DFT results

- gaseous VBr2, name: vanadium dibromide: binary-encounter-Bethe (BEB) theory on Hartree-Fock orbitals with an ωB97M-V threshold (remark: not checked against measurements; Hartree-Fock's electronic state may differ from DFT's; may be too high, from the shift of the highest orbital) peak total electron-impact ionization cross section 13.0 Å², electron energy at the peak of the ionization cross section 58 eV
- a single Rh adatom at a B step (with a triangular microfacet), with Sn in every second site of its edge, of Rh(111): r2SCAN+rVV10 (remark: this method missed its lab check on barriers; the adatom is metastable, as it's lower once it enters or rearranges the surface; the slab's magnetism may be an artefact; the added element's arrangement is assumed) hopping barrier on the upper terrace 0.186 eV, hopping barrier along the step's foot 0.651 eV, barrier for descending the step by a hop, from its upper edge 0.785 eV, Ehrlich-Schwoebel barrier by a hop (descent saddle less terrace saddle) 0.793 eV, barrier for descending the step by exchange, from its upper edge 0.150 eV, Ehrlich-Schwoebel barrier by exchange (descent saddle less terrace saddle) 0.159 eV
- interstitial O in amorphous InGaZnO4 (cooled at 270 K/ps), at a site where it rests at charge 0 as a peroxide ion, with O bonded to Ga at 1.84 Å, Zn at 2.01 Å, and O bonded to In at 2.13 Å: DD-PBE0 (remark: a learned potential made the glass; not checked against measurements, and a related check on crystals missed; one site in one model) transition level below conduction band (0/-2) 1.42 eV, transition level above valence band (0/-2) 1.88 eV
- silicon vacancy close to the Si(001)/Si4O5N2 interface, at a depth of 8.9 Å in the Si from interface 2, site bound to 4 Si, Fermi energy at the Si valence band edge, Si as reference state: hybrid DFT (HSE06) (remark: one site in one model; a nearby site is lower; a lower state of another sort isn't counted; not checked against measurements) formation energy (charge +1) 4.14 eV, formation energy (charge -1) 4.93 eV